Computed values

Crystal, Space group, Functional, Result
PdAg2K3Cl9, P-3m1, r2SCAN+rVV10, interband ε2 (0.5 eV) 18; interband ε2 (0.75 eV) 25; interband ε2 (1 eV) 19; interband ε2 (1.25 eV) 8.0; interband ε2 (1.5 eV) 5.9; interband ε2 (2 eV) 3.0
Sc4AsS4, I4/m, DFT (r2SCAN), interband ε2 (0.5 eV) 8.2; interband ε2 (0.75 eV) 2.7; interband ε2 (1 eV) 2.3; interband ε2 (1.25 eV) 3.4; interband ε2 (1.5 eV) 5.3; interband ε2 (2 eV) 4.8
YPt2GaAl, I-4m2, DFT (r2SCAN), interband ε2 (0.5 eV) 63; interband ε2 (0.75 eV) 52; interband ε2 (1 eV) 28; interband ε2 (1.25 eV) 27; interband ε2 (1.5 eV) 18; interband ε2 (2 eV) 8.9
Pt2YB, P6_222, DFT (r2SCAN), interband ε2 (0.5 eV) 31; interband ε2 (0.75 eV) 36; interband ε2 (1 eV) 43; interband ε2 (1.25 eV) 31; interband ε2 (1.5 eV) 27; interband ε2 (2 eV) 21
MnLiK2Cl6, P-3m1, r2SCAN+U+rVV10, interband ε2 (0.5 eV) 3.4; interband ε2 (0.75 eV) 0.01; interband ε2 (1 eV) 0.00; interband ε2 (1.25 eV) 0.35; interband ε2 (1.5 eV) 3.9; interband ε2 (2 eV) 0.46
SnAuNaTe2, P2/c, r2SCAN+rVV10, interband ε2 (3 eV) 16; interband ε2 (5 eV) 6.6
Zn3Pd4Sr2Ge, P-4m2, DFT (r2SCAN), interband ε2 (0.5 eV) 68; interband ε2 (0.75 eV) 53; interband ε2 (1 eV) 40; interband ε2 (1.25 eV) 27; interband ε2 (1.5 eV) 20; interband ε2 (2 eV) 12
Mg10CaBa, Pmmm, DFT (r2SCAN), interband ε2 (0.5 eV) 58; interband ε2 (0.75 eV) 41; interband ε2 (1 eV) 39; interband ε2 (1.25 eV) 35; interband ε2 (1.5 eV) 31; interband ε2 (2 eV) 15
Cu4AuGa2, Immm, DFT (r2SCAN), interband ε2 (3 eV) 8.4; interband ε2 (5 eV) 6.4
Al4GaTi, Cmc2_1, DFT (r2SCAN), interband ε2 (0.5 eV) 103; interband ε2 (0.75 eV) 78; interband ε2 (1 eV) 76; interband ε2 (1.25 eV) 51; interband ε2 (1.5 eV) 40; interband ε2 (2 eV) 33
YRu, P63/mmc, DFT (r2SCAN), interband ε2 (3 eV) 19; interband ε2 (5 eV) 6.9
La3Rh7As4, C2/m, DFT (r2SCAN), interband ε2 (0.5 eV) 49; interband ε2 (0.75 eV) 36; interband ε2 (1 eV) 29; interband ε2 (1.25 eV) 29; interband ε2 (1.5 eV) 25; interband ε2 (2 eV) 20